DFT results

bare Ru(0001), surface Ru atom (bonded to 9 Ru, and to Cl and W of the adsorbate; 0.1 Å above the adsorbate-free surface's top heavy atom; one of 2 alike) beside the adsorbed product of the step WCl5 → WCl4* + Cl*, coverage 0.99 per nm² / r²SCAN+rVV10 (remark: the product may have lower forms) / shortest Ru-Ru bond distance: 2.59 Å / longest Ru-Ru bond distance: 2.83 Å / d(Ru–Cl_ads): 2.41 Å / d(Ru–W_ads): 2.79 Å